DFT results

Crystal & Symmetry & Case & Functional & Volume [A^3/atom] \\
\hline
LuSb₂O₄Cl & P4/mmm & biaxially strained by +0.8% in the (100) plane & GGA-PBEsol & 15.1 \\
Li2HfN2 & P-3m1 & - & HSE06 hybrid DFT & 9.8 \\
Y-Ag-Ga compound YAg$_{2}$Ga$_{2}$ & No. 69 & - & BEEF-vdW & 20.4 \\
PbMgSnHgTe4 & P2/m & - & vdW-DF3-opt1 & 29.8 \\